Computed values

When the N_O–Al_Zn complex in InGaZnO4 (P2/m) (ordered mixed crystal) is calculated with HSE06 (remark: Al_Zn–N_O(+5) has rearranged away from the named sites; Al_Zn–N_O(+5) may not be converged; the host may rearrange around Al_Zn–N_O(+5); shallow levels aren't counted), the highest stable charge is 5 e.

We ran HSE06 on Ti vacancy in anatase TiO2 (I41/amd) (remark: the host may rearrange around v_Ti(0); shallow levels aren't counted) and found that its highest stable charge is 0 e.